Computed values

Compound, Symmetry, System, Method, Remark, Result
zirconium copper silicide Zr2CuSi4, Cmcm, r2SCAN-optimized geometry with lattice parameters c < a < b, DFT-HSE06, -, "ρ₀λ product along a (constant mean free path approximation) 16.9 ×10⁻¹⁶ Ω m²; ρ₀λ product along b (constant mean free path approximation) 51.7 ×10⁻¹⁶ Ω m²; product of bulk resistivity and electron mean free path for current along c, with constant mean free path 20.8 ×10⁻¹⁶ Ω m²; ratio λ/⟨σ⟩ of mean free path to direction-averaged conductivity (constant λ) 23.7 ×10⁻¹⁶ Ω m²"
monoclinic HfO2, P21/c, "Zr on Hf's site next to interstitial H, net spin 1 μB at charge 0 and 0 μB at charge -1, in a metastable form at charge 0", DD-r2SCAN + one-dimensional multiphonon theory with HSE06 coupling, "one charge is never the lowest (negative U); depends on where the coupling is taken; such values missed their lab check badly, and real capture can be far faster", "electron capture cross-section σ_n at 300 K via direct multiphonon emission, defect charge q = 0 before capture 1.8e-18 cm²"
gas-phase dissociative electron attachment e⁻ + AlMe3(SMe2) → AlMe2(SMe2) + CH3⁻, -, -, PBE0-D3(BJ)//ωB97X-D3(BJ), not checked against measurements, 0 K thermochemical limit for the reaction 3.51 eV
elementary step RhCl(PF3)* → RhCl* + PF3* over Rh(111) in the presence of 2.0 preadsorbed CN species per nm², -, cell cross-section 1.01 nm^2, rev-vdW-DF2, "this method missed its lab check on clean surfaces' barriers; the barrier may be too high, as the path starts above the reactants' lowest state", "E_a from the adsorbed reactant 1.24 eV; activation energy of the reverse reaction from the separately adsorbed products 1.65 eV; ΔΔE_TS (covered − clean, each vs. gas phase) 0.17 eV"